First-principles data

[r2SCAN meta-GGA] TiTaRu6 (space group P4/mmm, #123), neutral interstitial C, supercell size: 32 atoms, reference: pure elements: defect formation energy = -0.88 eV
[optB88-vdW] Sn3Si4Ge7 (space group Imm2, #44), neutral antisite Si on the Sn sublattice (site 1 of 3), supercell size: 28 atoms, reference: pure elements (remark: doubtful: it includes the strain energy of another functional's geometry): defect formation energy = -0.40 eV